Simulation summary

Task: estimate the PBEsol (partly with r2SCAN force constants) + T-matrix and Boltzmann transport result for the point defect Mg_Ga in corundum-type Ga2O3 (charge state +1, free-carrier scattering neglected, defect concentration 1 × 10²⁰ cm⁻³, directionally averaged) (remark: the same calculation in r2SCAN missed its lab check on dopants that give free carriers; the defect's scattering is probably a little low).
Answer: lattice thermal conductivity κL at 200 K 20.5 W/(m·K), lattice thermal conductivity κL at 400 K 9.79 W/(m·K) and lattice thermal conductivity κL at 600 K 6.62 W/(m·K)